B3LYP-D4/C-PCM run on the third transition state in the aqueous cleavage of the Si-N bond of Si(OH)3-N(SiH3)2 (a cluster model of silicon nitride) by two HF, 3 further explicit waters, etchant at 1 mol/L, its parts already together, associative path; at this point: H transfer finished: Si–N_LG distance (LG: leaving group) = 1.823 angstrom, imaginary frequency magnitude = 608 cm^-1
harmonic transition-state theory on RPBE//rev-vdW-DF2 run on surface reaction Ru(CH3)* + H* = Ru* + CH4* on the (0001) facet of Ru (remark: only an estimate, as no saddle converged) finished: log10 k_fwd (s⁻¹ per site, unit coverages) at 200 °C = 3.9, log10 k_fwd (s⁻¹ per site, unit coverages) at 300 °C = 5.5, log10 k_fwd (s⁻¹ per site, unit coverages) at 400 °C = 6.6, 300 °C reverse rate constant per site at unit coverages, log10(k/s⁻¹) = 6.9
transition-state theory on HSE06-D3(BJ)//r2SCAN+rVV10 run on amorphous HfO2 surface with an OH density of 6.7 nm⁻², reaction Hf(NMe2)4 → HfC8H24N4(H)* (in which the surface's O-H bond parts, with what it took from the surface in brackets; Hf(NMe2)4 = tetrakis(dimethylamido)hafnium) at a full inhibitor layer of benzenethiol (bound by PhSH + OH* → C6H5S* + H2O; 4.2 per nm²), 1.19 nm² supercell, gas pressure 10 Pa (remark: not checked against measurements; a product has no bond to the surface, and might desorb; an unconfirmed saddle; one patch of a glass that a learned potential made; other bonds change too; with estimated vibrations) finished: log10 of the rate constant of the reverse reaction in s⁻¹ at 250 °C = -1.0
r2SCAN-D4//ωB97X-D3(BJ) run on removal of SiH3O from gaseous TaCl4(OSiH3) to leave TaCl4 (remark: not checked against measurements) finished: ΔE_diss(0 K) = 4.67 eV
transition-state theory on optB88-vdW//r2SCAN+rVV10 run on amorphous Si3N4 with 4.3 NH2 and 4.3 NH per nm², reaction [C6H4N3]* + HfCl4 → Cl* + [C6H4N3]HfCl3 at a full inhibitor layer of benzotriazole (bound by benzotriazole + NH2* → C6H4N3* + NH3; 3.4 per nm²), less one molecule per cell,, 1.16 nm² cell, gas at 10 Pa (remark: not checked against measurements; its edge-sharing tetrahedra may be unusually reactive; one patch of a glass that a learned potential made; the slab has a lower form; with estimated vibrations) finished: E_a for desorption of the gaseous product (Arrhenius, 250 °C) = 1.40 eV, lg(k_des/s⁻¹) for gaseous product desorption, T = 250 °C = 6.9
r2SCAN ΔSCF on r2SCAN+rVV10 geometries run on Ge(100)-(2×1):H,SH with one of each on every dimer and all SH along the same edge of the row, C atom (in C3H9Si; bonded to 3 H and Si; one of 3 alike) of the adsorbed product of the step S-H* + SiMe3(NMe2) → S-SiMe3* + HNMe2, coverage 0.78 × 10¹⁴ cm⁻² (remark: its lab check passed, but had no case like this; the product may have lower forms) finished: E_B(C 1s) (adsorbate-free surface E_vac = 0, calibrated to one experimental line) = 288.92 eV
DFT (r2SCAN) run on amorphous InGaZnO4 (cooled at 3 K/ps), O atom (bonded to 2 In and 1 Ga; to 1 In and 1 Ga without the defect; 3.52 Å from the defect) at an O vacancy (charge +2; the missing O was bonded to 2 In, 1 Ga and 1 Zn; nearest metals In at 2.3 Å, Zn at 2.4 Å, In at 2.4 Å, Ga at 2.7 Å and Zn at 3.2 Å) (remark: not checked against measurements; a learned potential made the glass; without the cell's charged background, about 0.2 eV higher per unit of positive charge; with the core hole its sign may differ) finished: initial-state O 1s core-level shift (CLS) from the mean O binding energy in the defect-free film = -0.10 eV, defect-induced initial-state shift in the O 1s binding energy of the same atom = 0.55 eV
r2SCAN+rVV10 with HSE06 band edges run on wurtzite CdSe (P63mc), Ge-for-Se substitution, dopant-favourable growth limit, (Δμ_Ge, Δμ_Se) = (0, -1.45) eV with respect to the elements (remark: not checked against measurements) finished: ΔE_f(q = +3) with the Fermi energy at the VBM = 0.94 eV, ΔE_f(q = +2) with the Fermi energy at the VBM = 0.93 eV, ΔE_f(q = +1) with the Fermi energy at the VBM = 1.68 eV, ΔE_f(q = 0) with the Fermi energy at the VBM = 2.35 eV, ΔE_f(q = -1) with the Fermi energy at the VBM = 3.55 eV, ΔE_f(q = -2) with the Fermi energy at the VBM = 5.37 eV
hybrid DFT (HSE06) run on diamond cubic Si (Fd-3m), interstitial F next to interstitial O, in its lowest form at each charge finished: P_min (q = -1, E_F at VBM), lowest principal value of the elastic dipole tensor P_ij (P > 0 for expansion) = 2.7 eV, P_2 (principal elastic dipole components ordered P_1 ≤ P_2 ≤ P_3, positive = expansive), q = -1, E_F = E_VBM = 5.1 eV, maximum principal elastic dipole, charge -1, E_F − E_VBM = 0 (positive for expansion) = 18.3 eV
optB88-vdW//rev-vdW-DF2 run on the reaction MoCp2(NH)* → MoCp(NH)* + (Cp)* on Mo/N-terminated β-Mo2N(001) (remark: this method puts whole depositions too far uphill; the program warned about an electronic state) finished: ΔE_r (each adsorbed species calculated separately) = -0.93 eV
B2GP-PLYP-D3(BJ)//ωB97X-D3(BJ) run on the gas-phase dissociative electron attachment e⁻ + SiMe2(OSiMe3)2 → CH3Si(O)(CH3)OSi(CH3)3 + SiMe3⁻, parent molecule: octamethyltrisiloxane (remark: not checked against measurements) finished: thermodynamic energy threshold E_thr at 0 K = 5.19 eV
optB88-vdW//rev-vdW-DF2 run on elementary step CHCHCHC* → CHCHC* + CH* on the Ru/Si-terminated (110) surface of RuSi in the CsCl structure type (remark: not checked against measurements) finished: ΔE_r (each adsorbed species calculated separately) = 0.23 eV
RPBE ΔSCF on r2SCAN+rVV10 geometries run on clean Co(0001) surface, surface Co atom (bonded to 9 Co, and to O of the adsorbate; 0.1 Å above the adsorbate-free surface's top heavy atom; one of 9 alike) beside reacted O3 (split into 3 × O (on Co)), coverage 1.19 × 10¹⁴ cm⁻² (remark: other products may be lower; about the mean of a spin-split line) finished: Co 2p3/2 CLS relative to the substrate component = 0.03 eV
ωB97X-D3(BJ) run on gaseous GeH3(NiPr2)⁺, doublet, cation of: (diisopropylamino)germane finished: Ge partial atomic charge (Hirshfeld) = 0.43 e, Hirshfeld charge of each terminal hydrogen attached directly to the central germanium = -0.01 e, Hirshfeld charge on the diisopropylamido ligand = 0.62 e, Hirshfeld ρ_s(Ge) = 0.03, Hirshfeld spin population per terminal H on the central Ge = 0.02, Hirshfeld spin population on the diisopropylamido ligand = 0.95
DFT-PBEsol run on yttrium-doped wurtzite Ga0.75Sc0.25N (16.7% of cation sites), fully relaxed, one Ga28Sc12Y8N48 SQS, uniform switching through the layered hexagonal (P6_3/mmc) structure (remark: the same calculation in r2SCAN+rVV10 missed its lab check; real films switch at far lower fields) finished: forward-switching intrinsic E_c, from the steepest gradient of the energy–polarization path = 13.8 MV/cm, intrinsic E_c from the steepest slope of the path (backward) = 14.8 MV/cm
PBE0-D3(BJ)/SMD//B3LYP-D4 with 12 explicit outer waters run on aqueous equilibrium [Ag(NH3)3]⁺ + NH3 ⇌ [Ag(NH3)4]⁺ (remark: the same calculation in ωB97M-V/SMD missed its lab check; the method's mean absolute error on like measurements is 2.2 log units; a species often fell apart among outer waters) finished: common logarithm of the equilibrium binding constant at 25 °C = -1.6
DFT (r2SCAN) run on Al3Ti (I4/mmm), N interstitial, lowest-energy site, N coordinated by 4 Al and 2 Ti (remark: rough, from a coarse k-mesh) finished: Ω_rel = 3.0 Å^3
LAK on r2SCAN geometries run on amorphous phase of In-Ga-Zn-O with 1:1:2 cation stoichiometry, Ga atom (bonded to 4 O at 1.82 to 1.88 Å), pristine, quenched model 5 (remark: such values missed their lab check; a learned potential made the glass) finished: C_Q (e²qQ/h) of ⁷¹Ga = -11.1 MHz
r2SCAN+rVV10 run on bare TiN(100), reaction MoCp2H2 → MoH2(C5H5)* + C5H5* (MoCp2H2 = bis(cyclopentadienyl)dihydridomolybdenum), 1.16 nm² cell (remark: crowded by its periodic images) finished: Mo-C interatomic distance at the TS geometry (min. of 5 bonds broken in the reaction) = 2.96 angstrom, longest molybdenum–carbon distance in the transition state among the 5 such bonds broken in the reaction = 5.20 angstrom, minimum possible magnitude of the transition state's imaginary frequency = 55 cm^-1, ΔZPE‡ relative to the separated reactants = -0.09 eV
r2SCAN+rVV10 run on atomically adsorbed hydrogen on bare α-MoO3(010), coverage of 0.77 × 10¹⁴ cm⁻² (remark: not checked against measurements) finished: electronic adsorption energy ΔE_ads, exothermic negative = -3.00 eV, adsorption energy relative to ½ H2 = -0.67 eV
HSE06 on r2SCAN+rVV10 geometries run on 0°-aligned WS2/WS2 bilayer (bottom layer AbA, top layer BcB), sites labeled bottom to top, uppercase for anions, external vertical electric field D/ε0, upward taken as positive, frozen geometry (remark: not checked against measurements) finished: calculated E_gap under a -2 V/nm applied field = 1.823 eV, calculated E_gap under a 0 V/nm applied field = 1.912 eV, calculated E_gap under a 2 V/nm applied field = 1.763 eV
DFT (r2SCAN) run on amorphous In-Zn-O with In:Zn = 2:1, In atom (bonded to 6 O; 3.69 Å from the defect) at an O vacancy holding one H (charge -1; as H on metal; the missing O was bonded to 3 In; nearest metals In at 1.5 Å, In at 2.1 Å, In at 2.4 Å, Zn at 2.4 Å and In at 3.6 Å) (remark: such values missed their lab check, which had only other elements; a learned potential made the glass; it may ionize in a larger cell; metals trap two of the electrons, and in HSE06 such forms are almost never as stable as charge +1; includes a lasting rearrangement of the glass) finished: nuclear quadrupole interaction constant C_Q(¹¹⁵In) = 198 MHz, quadrupolar asymmetry = 0.60
scalar-relativistic LDA run on ruthenium–rhenium neutral-atom pair in isolation, head-on approach along the lowest potential curve found, at the stated c.m. energy (remark: not checked against measurements; lacks spin-orbit coupling, which matters here) finished: closest-approach distance at 1 eV = 1.614 angstrom, closest-approach distance at 3 eV = 1.577 angstrom, closest-approach distance at 10 eV = 1.490 angstrom, closest-approach distance at 30 eV = 1.353 angstrom, closest-approach distance at 100 eV = 1.151 angstrom
optB88-vdW//rev-vdW-DF2 run on Co(CH3CH(CH3)NC(CH3)NC(CH3)CH3)(iPr-amd) adsorbed on Co/Si-terminated CoSi(100), iPr-amd: N,N'-diisopropylacetamidinate (remark: the same calculation in rev-vdW-DF2 missed its lab check; some starts fell apart, so it may be short-lived) finished: formation energy relative to Co(s), CH4(g), NH3(g) and H2(g) = 11.12 eV
B3LYP-D4/C-PCM run on third saddle point along the reaction path for Ge–O bond rupture by HCl in water-solvated GeCl3-OGeH3 (cluster model for GeO2), 3 further explicit waters, etchant at 1 mol/L, its parts already together, associative path; at this point: Ge-O breaks finished: Ge–O_LG distance (LG: leaving group) = 2.805 angstrom, imaginary frequency magnitude = 32 cm^-1
r2SCAN-D4//ωB97X-D3(BJ) run on gas-phase dissociation nPrSH → CH2CH2SH + CH3, parent molecule: 1-propanethiol (remark: not checked against measurements) finished: ΔE_diss(0 K) = 3.35 eV
harmonic transition-state theory on rev-vdW-DF2 run on reaction Mo(Cp)* + H* → Mo* + CpH* on Si-terminated tetragonal MoSi2(112) (remark: this method missed its lab check on barriers; the saddle is only one stage's, and another may be higher; a much lower path may exist; DFT didn't follow the whole path) finished: log10 k_fwd (s⁻¹ per site, unit coverages) at 200 °C = -17.3, log10 k_fwd (s⁻¹ per site, unit coverages) at 300 °C = -12.1, log10 k_fwd (s⁻¹ per site, unit coverages) at 400 °C = -8.4, 300 °C reverse rate constant per site at unit coverages, log10(k/s⁻¹) = 7.3
transition-state theory on ωB97M-V//r2SCAN+rVV10 run on model native oxide of W: a-WO3, 4.1 OH nm⁻², Mo(CO)6 adsorbed, simulation cell cross-section 1.46 nm² (remark: not checked against measurements; one patch of a glass that a learned potential made) finished: Arrhenius activation energy of molecular desorption at 250 °C = 0.55 eV, 150 °C rate constant for desorption as the intact molecule, as log10(k/s⁻¹) = 10.2, 250 °C rate constant for desorption as the intact molecule, as log10(k/s⁻¹) = 11.4, 350 °C rate constant for desorption as the intact molecule, as log10(k/s⁻¹) = 12.3, 450 °C rate constant for desorption as the intact molecule, as log10(k/s⁻¹) = 12.8
RPBE + transition-state theory with r2SCAN vibrations run on Rh2Si (Pnma), 0.2 at.% Si-rich (remark: the same calculation in r2SCAN missed its lab check on diffusion in compounds; a lower path may exist) finished: E_a of Si net-transport diffusivity (not tracer) at 300 °C, ∥ c = 1.24 eV, log10 of the mass-transport (non-tracer) diffusion coefficient of Si along the c axis in cm²/s at 100 °C = -22.7, log10 of the mass-transport (non-tracer) diffusion coefficient of Si along the c axis in cm²/s at 300 °C = -16.8, log10 of the mass-transport (non-tracer) diffusion coefficient of Si along the c axis in cm²/s at 400 °C = -15.1
hybrid DFT (HSE06) run on m-ZrO2 (space group P21/c) with substitutional Al at 6.25% and Gd at 6.25% of cation sites plus charge-compensating vacancies at 3.12% of O sites, stress-free, Zr28Al2Gd2O62 SQS supercell, one configuration (remark: not checked against measurements) finished: mean optical dielectric constant = 4.34
DFT-PBEsol run on P21/c monoclinic phase of ZrO2 with Gd dopants at 6.25% of cation sites and charge-neutralizing O vacancies at 1.56% of sites, epitaxial constraint: polar phase (111), biaxial strain +2%, orientation of lowest energy for this phase, 1 SQS, Zr30Gd2O63 (remark: not checked against measurements) finished: min(a_pc, b_pc, c_pc) = 4.998 angstrom, intermediate pseudocubic lattice parameter = 5.143 angstrom, largest of the three pseudocubic cell lengths = 5.344 angstrom
DFT (LDA) run on Zn-substituted polar orthorhombic ZrO2 with Zn on 3.12% of cation sites and 1.56% of the O sites vacant to compensate it, single-domain (001) epitaxial film at -2% in-plane biaxial strain, single Zr31ZnO63 SQS, 1 ∥ long axis, 3 ∥ polarization defined relative to the fluorite phase (remark: not checked against measurements; functionals disagree widely) finished: stress-form piezoelectric constant (e33) = -1.15 C/m²